Calculated properties

formula	space group	case	theory	remark	result	measured
trigonal WRu5N3	P3m1, no. 156	-	MACE-MPA-0 (machine-learned potential)	-	lowest optical phonon frequency at Γ (imaginary shown as negative) -119.9 cm⁻¹	-
tetragonal CsAcF4	P4/mmm, no. 123	+2% strain applied along the [001] axis	PBEsol+SOC	-	calculated lowest direct band-gap energy E_dir 6.100 eV	-
hexagonal CrPb2	P6_222, no. 180	-	PBEsol	not the ground state; without LO-TO splitting	highest Γ-point phonon frequency 107 cm⁻¹	-
monoclinic MgGaTlSe2Te2	C2, no. 5	-	HISS	-	calculated band gap Eg 1.35 eV	-
tetragonal LaTi2In3	P4/mmm, no. 123	fixed LaSc2In3 cell	PBEsol+DMFT	-	highest long-lived on-site d-electron moment in the paramagnetic (PM) phase 0.624 μB; largest equal-time local magnetic moment of any d shell 1.780 μB; m*/m_band 1.427	-
orthorhombic Ti3Al5	Fmm2, no. 42	-	EAM (force field)	doubtful: it relaxed to a cell whose proportions differ from the given one's by over 8%	Hill-averaged shear modulus GH 18.11 GPa; polycrystalline Young's modulus (Hill) 48.40 GPa; Poisson's ratio from the Hill-averaged bulk and shear moduli 0.336; longitudinal wave velocity of the polycrystalline aggregate 4.693 km s⁻¹; polycrystalline shear wave velocity 2.331 km s⁻¹; θD from elastic constants 300.9 K	-
rhombohedral Hf3SSe5	R3, no. 146	-	optB88-vdW	-	electron effective mass 0.48 mₑ	-
rutile SnO2	P42/mnm	-3% uniaxial strain along [001]	PBEsol	-	calculated band gap Eg 1.12 eV	SnO2 (P42/mnm): band gap 3.6 eV (n-type)
monoclinic Mg2Hg4S3Se3	P2/m, no. 10	-	r2SCAN	-	average distance from the Hg site to its 6 nearest neighbors 2.820 Å	-
rhombohedral Ge9C	R3m, no. 160	-	HSE06	-	calculated band gap Eg 0.00 eV	-
monoclinic Al2Te2ClBr	Cm, no. 8	-	HISS+SOC	-	calculated lowest direct band-gap energy E_dir 3.334 eV	-
osbornite (titanium mononitride)	-	(111) biaxial strain, ε = +2%	PET-MAD-S 1.6 (machine-learned potential)	-	lowest optical phonon frequency at Γ (imaginary shown as negative) 511.2 cm⁻¹	-
rhombohedral CdTl4P4S	R3m, no. 160	fixed CdIn4P4S cell	r2SCAN	-	average nearest-neighbor distance 2.539 Å; average distance from the Tl site to its 4 nearest neighbors 2.559 Å	-
Sr2CuRuFe2Si4	C222	-	LDA	-	total magnetic moment per atom 0.27 μ_B/atom	-
monoclinic Mg2CdHgSe4	Pm, no. 6	-	MACE-MPA-0 (machine-learned potential)	-	volume per atom 30.2 Å³ per atom	-
TlCu2InCl6	R-3	-	PBEsol	-	bulk modulus B0 22 GPa	-
triclinic MgZn4Te2Se3	P1, no. 1	-	r2SCAN	-	electron effective mass 0.14 mₑ	-
tetragonal Ge2N2S	I4/mmm, no. 139	-	PBEsol	-	D(E) averaged from about 0.2 eV below to about 0.2 eV above EF 0.391 states/eV per atom	-
monoclinic Ru2Co2Ni	P2/m, no. 10	-	CHGNet 0.3.0 (machine-learned potential)	without LO-TO splitting	highest Γ-point phonon frequency 253 cm⁻¹	-
cubic YZrPtPd	F-43m, no. 216	-	BLYP	-	D(E) averaged from about 0.2 eV below to about 0.2 eV above EF 0.871 states/eV per atom; mean magnitude of the group velocity on the Fermi surface 3.963 10⁵ m/s	-
tetragonal ZrNbZn6	P4/mmm, no. 123	-	PBEsol	-	lowest optical phonon frequency at Γ (imaginary shown as negative) 100.3 cm⁻¹; ρph(300 K) in the ab plane 25.67 uOhm cm; phonon-induced electrical resistivity in the c direction at 300 K 29.92 uOhm cm; EPC constant λ 0.352; electronic mean free path at T = 300 K 6.539 nm	-
GeSiCSn	P3m1	-	PBEsol	-	D(E) averaged from about 0.2 eV below to about 0.2 eV above EF 0.071 states/eV per atom	-
orthorhombic Mg2PtO4	Imma, no. 74	-	PBEsol	-	formation energy from the elements -1.85 eV per atom	-
Mn2CSb	P63/mmc	-	r2SCAN	-	formation energy from the elements 0.08 eV per atom	-
Al5P3As2	C2	-	GFN1-xTB (tight binding)	-	θD from elastic constants 411.3 K	-
monoclinic Ca3TaO4	P2/c, no. 13	-	HSE06	without LO-TO splitting	highest Γ-point phonon frequency 498 cm⁻¹	-
monoclinic Pt4Pd5Au3	Cm, no. 8	-	PBEsol	-	D(E) averaged from about 0.4 eV below to about 0.4 eV above EF 1.245 states/eV per atom; Hill-averaged shear modulus GH 55.83 GPa; polycrystalline Young's modulus (Hill) 154.7 GPa; largest normal-mode wavenumber at the simulation cell's Brillouin-zone center 213.0 cm⁻¹; Poisson's ratio from the Hill-averaged bulk and shear moduli 0.385; longitudinal wave velocity of the polycrystalline aggregate 4.160 km s⁻¹	-
monoclinic InGaAl2N4	C2/m, no. 12	at 4 GPa	PBE0	-	lowest optical phonon frequency at Γ (imaginary shown as negative) 154.9 cm⁻¹	-
ZrNb2Pd3Zn6	Imm2	-	r2SCAN	without LO-TO splitting	highest Γ-point phonon frequency 232 cm⁻¹	-
NbW5V2	I4/mmm	-	PET-OMAD-S (machine-learned potential)	-	Hill-averaged shear modulus GH 85.56 GPa; polycrystalline Young's modulus (Hill) 230.1 GPa; stiffness matrix element C11 366.3 GPa; stiffness matrix element C12 186.4 GPa; stiffness matrix element C13 187.0 GPa; stiffness matrix element C33 370.7 GPa	-
Na2ClI	I-42d	-	PET-OMat-S (machine-learned potential)	-	Hill-averaged shear modulus GH 2.53 GPa; polycrystalline Young's modulus (Hill) 7.13 GPa; stiffness matrix element C11 14.37 GPa; stiffness matrix element C12 12.22 GPa; stiffness matrix element C13 11.94 GPa; stiffness matrix element C33 14.83 GPa	-
ZrIn2	Fddd	-	HSE06	without LO-TO splitting	highest Γ-point phonon frequency 182 cm⁻¹	-